Calculated properties

When a bilayer of α-In2Se3 (fourfold side down) sliding from AbBcA BcCaB to AbBcA CaAbC stacking (stacking sequence read from the bottom up, capital letters denote anions) is calculated with rev-vdW-DF2 (remark: not checked against measurements; rough, as the gap is nearly or fully closed; a layer's own planes slip at some shifts, so it may keep its form only by symmetry; sensitive to the choice of valence shells; a change to the β form may be easier than sliding), the sliding barrier (out of AbBcA BcCaB stacking) is 29.81 meV per unit cell, the sliding barrier per area (out of AbBcA BcCaB stacking) is 2.092 meV/Å² and the sliding barrier (out of AbBcA CaAbC stacking) is 16.08 meV per unit cell.